Computed values

1. B1 InN: GGA-PBE G_VRH 95.98 GPa, VRH Young's modulus 240.3 GPa, ΔE relative to the WZ phase 221.2 meV per atom, ν_VRH 0.252, longitudinal sound velocity v_l (polycrystalline) 5.920 km/s, S-wave velocity of the polycrystalline material 3.409 km/s